| Compound | System | Method | Remark | Result |
|---|---|---|---|---|
| surface reaction N2H4(ads) → 2 NH2(ads) on Ir(111) with 3.1 preadsorbed acetylacetonate ligands per nm² | 1.61 nm² cell, acac: acetylacetonate | harmonic transition-state theory on rev-vdW-DF2 | this method missed its lab check on clean surfaces' barriers; the layer rearranges into a lower form than its reference; the layer has a lower arrangement that the search missed; the search may have missed a lower arrangement of the layer | log10(k_rev/s⁻¹) at 300 °C, per site at unit coverages 9.8 |
| amorphous In-Ga-Zn oxide (In:Ga:Zn = 1:3:2) | O atom (bonded to 1 In, 1 Ga and 1 Zn; 3.72 Å from the defect) at interstitial H (charge -1; as H on metal; nearest metals Ga at 1.8 Å, In at 2.1 Å, Ga at 2.5 Å, Zn at 2.6 Å and Ga at 2.6 Å) | LAK on r2SCAN geometries | such values missed their lab check; a learned potential made the glass; usually not the lowest form at this charge | NQCC C_Q for ¹⁷O 3.77 MHz |